Calculated properties

Within PBEsol on HSE06 geometries, C on O's site next to Ge on Al's site in α-Al2O3 [R-3c] (charge 0, spin 1/2, about C1 symmetry, nucleus: Ge with 1 C at 1.83 Å and 5 O at 1.88 to 2.09 Å, part of the defect, 1.83 Å from the atom with the most spin) is found to have a germanium-73 quadrupole coupling constant (QCC) of 74.2 MHz and a local spin population from Voronoi analysis of 0.012 electrons.
Within DD-PBE0 on HSE06 geometries, Fe on Ge's site in rutile GeO2 [P42/mnm] (charge -1, spin 5/2, about D2h symmetry, nucleus: Ge with 6 O at 1.83 to 1.92 Å, 3.44 Å from the atom with the most spin, mean of 4 alike) is found to have a germanium-73 quadrupole coupling constant (QCC) of 27.1 MHz and a local spin population from Voronoi analysis of 0.003 electrons.
Within DFT-HSE06, germanium on the yttrium site adjacent to fluorine on the oxygen site in bixbyite Y₂O₃ (charge -1, spin 1/2, on the Y site with 6 O at a mean 2.28 Å, about C1 symmetry, nucleus: Ge with 2 O at 1.89 to 1.92 Å, part of the defect and with the most spin) is found to have a germanium-73 quadrupole coupling constant (QCC) of -44.2 MHz, an electric field gradient asymmetry parameter of 0.61, a local spin population from Voronoi analysis of 0.541 electrons, a s-projected spin magnetization within the atom's PAW sphere of 0.026 electrons, a p-projected spin magnetization within the atom's PAW sphere of 0.254 electrons and a Nd↑ − Nd↓ in the atom's PAW sphere of 0.002 electrons.
Ge on Al's site next to Si on Al's site in wurtzite AlN [P63mc] (charge -1, spin 1/2, about Cs symmetry, nucleus: Ge with 2 N at 2.03 Å, part of the defect and with the most spin) was studied in DFT-HSE06 (remark: this charge is never the stable one), where its germanium-73 quadrupole coupling constant (QCC) equals 61.2 MHz, its electric field gradient asymmetry parameter equals 0.22, its local spin population from Voronoi analysis equals 0.443 electrons, its p-projected spin magnetization within the atom's PAW sphere equals 0.249 electrons and its Nd↑ − Nd↓ in the atom's PAW sphere equals 0.008 electrons.
Lanthanum on the zirconium site adjacent to germanium on the zirconium site in m-ZrO₂ (charge 0, spin 1/2, about C1 symmetry, nucleus: Ge with 6 O at 1.87 to 2.03 Å, part of the defect, 2.92 Å from the atom with the most spin) was studied in DFT-HSE06 (remark: a lower, rearranged state exists), where its germanium-73 quadrupole coupling constant (QCC) equals 5.79 MHz, its electric field gradient asymmetry parameter equals 0.51, its local spin population from Voronoi analysis equals -0.004 electrons, its s-projected spin magnetization within the atom's PAW sphere equals -0.002 electrons and its p-projected spin magnetization within the atom's PAW sphere equals -0.004 electrons.
Within PBEsol on HSE06 geometries, nitrogen on the oxygen site adjacent to germanium on the gallium site in monoclinic Ga₂O₃ (charge +1, spin 1/2, on the Ga site with 4 O at a mean 1.84 Å and the O site with 3 Ga at a mean 1.87 Å, about C1 symmetry, nucleus: Ge with 3 O at 1.76 to 1.77 Å and 1 N at 1.83 Å, part of the defect, 1.83 Å from the atom with the most spin) is found to have a germanium-73 quadrupole coupling constant (QCC) of -21.4 MHz and a local spin population from Voronoi analysis of 0.001 electrons.
Magnesium at a substitutional site adjacent to germanium at a substitutional site in cubic diamond (C) (charge +1, spin 1/2, about Cs symmetry, nucleus: Ge with 4 C at 1.85 to 2.35 Å and 1 Mg at 2.25 Å, part of the defect, 2.45 Å from the atom with the most spin) was studied in r2SCAN on HSE06 geometries, where its germanium-73 quadrupole coupling constant (QCC) equals -57.0 MHz and its local spin population from Voronoi analysis equals -0.010 electrons.